- BaCuScSe3 in Cmcm, no. 63: GGA-PBEsol transverse speed of sound in a polycrystal 2.372 km/s, elastic Debye temperature 275.6 K
- EuFeGe3 in I4mm: r²SCAN transverse speed of sound in a polycrystal 2.263 km/s, elastic Debye temperature 282.1 K